compound & space group & case & method & result \\
\hline
CsOsF$_6$ & R-3m & +0.5% axial strain in the [1-100] direction & HSE06 & magnetic moment per atom 0.38 μB/atom \\
ScGe$_2$SbTe$_5$ & P3m1 & under an applied pressure of 1 GPa & r²SCAN+rVV10 & V/N 28.4 Å3/atom \\
Pd2Sn2U & I4/mmm & - & LDA & theoretical E$_g$ 0.00 eV \\
AgAlGeS4 & C2 & - & HSE06 & V/N 22.9 Å3/atom \\